Compound; Symmetry; System; Theory; Remark; Result
[Ga(C2H6O7P2)(OH)(H2O)3](aq); -; "octahedral, singlet, ligand bound by 2 phosphoryl O, protonated at alcohol O and phosphoryl O ×2; ligand, in any protonation state: 1-hydroxyethane-1,1-diphosphonate"; B3LYP-D4/C-PCM with no outer waters; -; highest harmonic vibrational frequency 3808 cm⁻¹
MoCl5* dissociation to MoCl4* + Cl* on CH3/Mo(110) with 3.6 CH3 species/nm²; -; 1.12 nm² cell; r2SCAN+rVV10//rev-vdW-DF2; "the same calculation in rev-vdW-DF2 missed its lab check on clean surfaces' barriers; the saddle has no imaginary mode on a rigid slab; the layer rearranges into a higher form than its reference, and a lower one may exist; the clean surface's value is doubtful"; TS energy shift, covered minus clean surface, gas-referenced 0.33 eV
gaseous ZnH(OH); -; name: hydrido(hydroxo)zinc; ωB97M-V without VV10//ωB97X-D3(BJ); not checked against measurements; static electronic polarizability (α_xx + α_yy + α_zz)/3 4.51 Å3
cubic rhodium aluminide (RhAl); #221; freestanding (110) thin film (t = 1.05 nm), 5 atomic layers, with 8 H atoms/nm² adsorbed in an ordered layer on the top face, 300 K, current along [001]; PBEsol on rescaled r2SCAN geometries; not checked against measurements; "G_ball/W 7.49 G₀/nm; area-normalized ballistic conductance 0.552 ×10¹⁵ S/m²; ratio of ballistic conductance per cross-sectional area to that of the bulk 1.15; conductivity relative to bulk at the same constant relaxation time 1.04; ballistic conductance relative to the clean film along the same crystal direction 0.820"
monoclinic indium gallium zinc oxide (InGaZnO4); #10; platinum atom occupying a gallium lattice site (Pt_Ga), with its cations ordered, in its lowest form at each charge; HSE06; "the supercell may bias an open shell's anisotropy; not checked against measurements"; "biaxial strain coefficient of the formation energy, (001) plane, tensile strain positive, charge state q = 0 -101 meV/%; slope of defect formation energy vs. axial tensile strain, uniaxial stress in the [100] direction, q = 0 32 meV/%"
pristine W(110); -; "reaction Hf(NO3)4 → HfN4O12* (with its ring open) at a full inhibitor layer of acetylacetone (enol) (bound by Hacac → C5H7O2* + ½ H2; 2.7 per nm²), 1.48 nm² cell"; rev-vdW-DF2//r2SCAN+rVV10; "not checked against measurements; other bonds change too"; E(adsorbed products) − E(separated reactants) -6.02 eV
a free-standing (001) film of 8 cation layers cut from polar orthorhombic (Pca21) ZrO2; -; polar axis c, with 2 H2O taken up on each face and 1 × (H⁺ taken off on the positive face and H⁺ added on the negative face) per 27 Å² cell; one-shot HSE06 on r2SCAN+rVV10 orbitals and geometries; "not checked against measurements; rough, as the bare film leaves this phase"; cumulative H2O adsorption energy per cell on the initially bare film (negative if energetically favoured) -4.768 eV
V_O–Cl complex near the a-Al2O3/a-InGaZnO4 interface; -; 2.0 Å into the amorphous Al2O3 from interface 1; r²SCAN; "one site in one model; shallow levels aren't counted"; only stable charge state within the gap of amorphous InGaZnO4 1 e
TiSi2; Fddd; randomly placed P atoms on Si sites, 11.9 per 100 lattice sites, or 18% of the Si sites; GGA-PBEsol; -; "r.m.s. atomic displacement √⟨u²⟩ relative to the lattice sites 0.05 Å; largest principal strain against the perfect crystal at equal volume (in any cell, uncertain by up to 2 points) 0.4 %"
amorphous oxide of In and Ga in the atomic ratio 1:1; -; 36 Ga atoms, defect-free, quenched sample 4; r2SCAN with semicore states; "such values missed their lab check; a learned potential made the glass"; "average absolute nuclear quadrupole coupling constant C_Q of ⁷¹Ga across all sites 16.6 MHz; mean absolute ⁷¹Ga quadrupolar coupling constant C_Q over the 27 sites coordinated by 4 O atoms 16.3 MHz; mean absolute ⁷¹Ga quadrupolar coupling constant C_Q over the 8 sites coordinated by 5 O atoms 17.6 MHz"
gas-phase dissociative electron attachment e⁻ + Si(CH2tBu)Cl3 → Si(CH2tBu)Cl2⁻ + Cl; -; -; PBE0-D3(BJ)//ωB97X-D3(BJ); not checked against measurements; thermochemical onset at 0 K 2.55 eV
amorphous Ga2O3; -; "O atom (bonded to 3 Ga; 2.70 Å from the defect) at an O vacancy holding one H (charge -1; as H on metal; the missing O was bonded to 3 Ga; nearest metals Ga at 1.1 Å, Ga at 1.6 Å, Ga at 2.5 Å, Ga at 3.1 Å and Ga at 3.4 Å)"; r²SCAN; "not checked against measurements; a learned potential made the glass; metals trap two of the electrons, and in HSE06 such forms are almost never as stable as charge +1; without the cell's charged background, about 0.2 eV higher per unit of positive charge; with the core hole its sign may differ"; "ΔE_B(O 1s, initial state) with respect to the pristine-film O average 0.16 eV; initial-state ΔBE(O 1s) vs. the same atom without the defect 0.04 eV"
amorphous In-Ga-Zn oxide (In:Ga:Zn = 4:2:3); -; "In atom (neighbours O at 2.10, 2.21, 2.25 and 2.32 Å; H at 1.75 Å; nearest metal Ga at 3.06 Å; 1.75 Å from the defect) at interstitial H (charge -1; as H on metal; nearest metals In at 1.7 Å, In at 2.1 Å, Zn at 2.9 Å, Ga at 3.0 Å and In at 3.1 Å)"; HSE06 on r2SCAN geometries; "such values missed their lab check, which had only other elements; a learned potential made the glass; usually not the lowest form at this charge"; "¹¹⁵In nuclear quadrupole coupling constant (C_Q) -452 MHz; quadrupole asymmetry parameter η 0.35"
amorphous In-Ga-Zn oxide (In:Ga:Zn = 1:1:4); -; "O atom (bonded to 1 In and 3 Zn; 2.87 Å from the defect) at interstitial H (charge -1; as a hydroxyl; nearest metals In at 2.5 Å, Zn at 2.7 Å, Zn at 2.7 Å, Zn at 2.7 Å and Zn at 2.7 Å)"; HSE06 on r2SCAN geometries; "such values missed their lab check; a learned potential made the glass; metals trap two of the electrons, and in HSE06 such forms are almost never as stable as charge +1; includes a lasting rearrangement of the glass"; ¹⁷O NMR quadrupolar coupling parameter C_Q -3.67 MHz
Ti(CH3CH(CH3)O)3(CH3C(CH3)O) adsorbed on N/Ti-terminated TiN(100); -; -; rev-vdW-DF2; -; "shortest interfacial Ti–N bond, adsorbate Ti to surface N 2.02 Å; nearest-neighbour distance from adsorbate Ti to surface Ti 2.96 Å; shortest interfacial O–Ti bond, adsorbate O to surface Ti 2.03 Å; shortest interfacial C–Ti bond, adsorbate C to surface Ti 2.53 Å; longest intra-adsorbate C-C bond length 1.53 Å; d_max(Ti-O) within the adsorbate 2.04 Å"
gaseous TaCl3; -; name: tantalum trichloride; ωB97M-V//ωB97X-D3(BJ); "a ground state's spin is unsure; spin-contaminated"; "Ta 5d character of the orbital vacated on vertical ionization 71 %; Ta 6s character of the orbital vacated on vertical ionization 24 %; r_rms (ionized orbital, vertical ionization) 1.5 Å"